Simulation summary

Within r²SCAN, a (11-20)-oriented surface of KGeAs in P63mc is found to have a surface energy σ of 0.5 J/m².

Within r²SCAN, Nb6GaC4 in Cmcm is found to have a computed energy gap of 0.0 eV.

Within a hydrogen-like model (on r2SCAN's band mass), O-site F (F(O)) in bismuth oxysulfide (Bi2O2S) in Pnnm (remark: a hydrogen-like estimate) is found to have a donor transition level of the dopant below the conduction-band minimum of 0.00 eV and a deepest defect level measured from the nearest band edge of 0.00 eV.

AgMg2AlS4 in I-42m was studied in r2SCAN+rVV10, where its lowest antisite pair formation energy equals 0.53 eV.

Pd4Ag7Au in P-1 (pair: Ag Pd) was studied in a learned potential, in random cells that it relaxed and DFT didn't, where its ordering energy ΔE_ord from a machine-learned interatomic potential, in cells optimised with that potential and not with DFT equals 0.0 meV/atom.

Within r2SCANh, BiNb3O9 in P21 (NSP calculation) is found to have an average volume per atom of 13 Å^3/atom.

The (021) surface of Sr2BeP2 in Cmc21 was studied in r²SCAN, where its surface energy σ equals 0.8 J/m².

A (100)-oriented surface of Mg2FeIr5B2 in P4/mbm was studied in r²SCAN, where its surface energy σ equals 2.4 J/m².